First-principles data

## monoclinic indium gallium zinc oxide (P2/m), technetium on the gallium site, Ga and Zn ordered in rows, charge +1, spin 3/2, about Cs symmetry, nucleus: Tc with 5 O at 1.89 to 2.09 Å, part of the defect and with the most spin
r2SCAN on HSE06 geometries results
remark: transition-metal guests' couplings missed their lab check; the orbital term is left out, and may be large
isotropic ⁹⁹Tc hyperfine coupling a: -320 MHz
axial ⁹⁹Tc hyperfine coupling b (A∥ = a + 2b): -13.2 MHz

## w-AlN, Tc(Al) defect, charge +1, spin 1/2, about Cs symmetry, nucleus: Tc with 4 N at 1.90 to 2.07 Å, part of the defect and with the most spin
HSE results
remark: transition-metal guests' couplings missed their lab check; the orbital term is left out, and may be large
isotropic ⁹⁹Tc hyperfine coupling a: -285 MHz
axial ⁹⁹Tc hyperfine coupling b (A∥ = a + 2b): 114 MHz

## cubic MgO (No. 225), Tc(Mg) defect, charge +3, spin 1, about D4h symmetry, nucleus: Tc with 6 O at 1.93 to 2.01 Å, part of the defect and with the most spin
r2SCAN on HSE06 geometries results
remark: transition-metal guests' couplings missed their lab check; the orbital term is left out, and may be large
isotropic ⁹⁹Tc hyperfine coupling a: -328 MHz
axial ⁹⁹Tc hyperfine coupling b (A∥ = a + 2b): 60.7 MHz